Calculated properties

Within PET-OMAD-S (machine-learned potential), the neutral Al vacancy (VAl) in SrTiPt₂Al [I-4m2] (25-atom cell, from the pure elements) is found to have a defect formation enthalpy ΔHf of 2.50 eV.
A neutral P-on-Sb antisite (PSb) (site 2 of 2) in In₄P₂AsSb [Cm] (32-atom cell, from the pure elements) was studied in SG4 (remark: doubtful: it includes the strain energy of another functional's geometry), where its defect formation enthalpy ΔHf equals -0.23 eV.
TiAlN₂ [R-3m] was studied in r2SCAN, where its lattice parameter a equals 2.907 Å, its length of lattice vector c equals 14.64 Å, its calculated density equals 4.782 g cm⁻³, its ⟨dNN⟩ equals 2.050 Å and its shortest interatomic distance equals 2.023 Å.
Ag₂Au₃In [C2] was studied in PBEsol, where its heat of formation equals -0.11 eV atom⁻¹.
Se substituting for O (site 3 of 3) in CaNb3O6 [Immm] (1 in 24) was studied in HSE06 (remark: doubtful: the cell isn't fully relaxed), where its substitution energy E_sub equals 4.86 eV.
SrMgGe [Pnma] was studied in HSE06, where its volume equals 25.8 Å³/atom.
The (010) face of Hg₂Zn₃S₄Se [Cm] (7.9 Å film) was studied in HSE06, where its calculated lowest direct bandgap equals 2.425 eV.
HfTi₂SiO₈ [Imm2] was studied in PBEsol (remark: without LO-TO splitting), where its ω_max(Γ) equals 833 cm-1.
A neutral Ti-on-Zr antisite (TiZr) (site 1 of 2) in Ti₂Zr₂MoC₅ [R3m] (40-atom cell, from the pure elements) was studied in HSE06 (remark: doubtful: it includes the strain energy of another functional's geometry), where its defect formation enthalpy ΔHf equals 0.05 eV.
Within PBEsol, La₂Pd₆B [R-3m] is found to have a D(E) averaged from about 0.4 eV below to about 0.4 eV above EF of 0.324 states/eV per atom.
The neutral Hf vacancy (VHf) (4-fold site) in ordered Hf₁.₅Zr₀.₅Mn [P4/mmm] (24-atom cell) was studied in PBEsol, where its D(E) averaged from about 0.4 eV below to about 0.4 eV above EF equals 1.309 states/eV per atom, its electron spin polarization in an energy window around EF equals -27.93 %, its total spin magnetic moment of the cell equals 4.848 μ_B and its maximum site-projected spin moment equals 1.072 μ_B.
Within HSE06, Sn at the In position (SnIn) (next to 2 As and 2 P) in In₃Ga₃PAs₅ [Pm] (1 in 6) (remark: doubtful) is found to have a substitution energy E_sub of 1.44 eV.
Within v2-sregTM, Sr₂IrNiGa₄ [Pm] is found to have a D(E) averaged from about 0.4 eV below to about 0.4 eV above EF of 0.489 states/eV per atom.
Within PBEsol, Cd at the Zn position (CdZn) (next to 2 Au, 6 Mg and 2 Zn) in Mg₃Au₂Zn₄ [C2/m] (1 in 16) is found to have a substitution energy E_sub of 0.01 eV.
Within PBEsol, the neutral Mo vacancy (VMo) (site 1 of 4) in TaMo₁₅ [Pm-3m] (32-atom cell) is found to have a D(E) averaged from about 0.4 eV below to about 0.4 eV above EF of 0.637 states/eV per atom.
Within PBEsol, MgNbRuNi [F-43m] is found to have a D(E) averaged from about 0.4 eV below to about 0.4 eV above EF of 0.757 states/eV per atom.